Calculations on NiV2Ge2 (C2/m) (on the lattice of NiTi2Ge2) with r2SCAN meta-GGA yield a calculated E$_g$ of 0.00 eV.

Calculations on ZnAu$_2$Ga (P6$_3$/mmc, #194) (at 2.5 gigapascals) with DFT (PBEsol) yield a calculated E$_g$ of 0.00 eV.

With r2SCAN meta-GGA, we obtain for Zr$_2$TiWSi$_4$ (Pm, #6) (+2.25% biaxial strain in (001), no Poisson relaxation) a calculated E$_g$ of 0.00 eV.

Calculations on Co$_{11}$Si$_5$ (Pm-3m, #221) with HSE06 hybrid DFT yield a calculated E$_g$ of 0.00 eV.

With r²SCAN+D4, we obtain for C$_{14}$H$_{10}$In$_2$Cl$_4$O$_4$ (P-1, #2) a calculated E$_g$ of 3.53 eV.

As measured, UPt2 (phase not stated) has a band gap of 0 eV (a metal, no gap). With HSE06 hybrid DFT, we obtain for UPt2 (Cmcm) a calculated E$_g$ of 0.00 eV.

With HSE06 hybrid DFT, we obtain for YCuC (P42/mmc) a calculated E$_g$ of 0.00 eV.

With DFT-LDA, we obtain for HfAuF6 (Fm-3m) a calculated E$_g$ of 0.00 eV.

Calculations on MoNb2C (Cmcm) (on the lattice of MoCr2C) with WC yield a calculated E$_g$ of 0.00 eV.

With r²SCAN+D3(BJ), we obtain for Hf3PtS4Te4 (P2/m) (+3% biaxial strain in the (100) plane, other dimensions held) a calculated E$_g$ of 0.00 eV.

With HSE06+D3(BJ), we obtain for Te4As3PSe2 (Cm) (on the lattice of Te4As3PS2) a calculated E$_g$ of 0.55 eV.

Calculations on Fe$_4$Cu$_3$Pt$_2$ (Imm2, #44) with r2SCAN meta-GGA yield a calculated E$_g$ of 0.00 eV.